First-principles data

LuScAg2Si2 (space group #187) by r²SCAN → net magnetization 0.0 μB/atom
Y2BeB3 (space group P6/mmm) by r²SCAN → net magnetization 0.0 μB/atom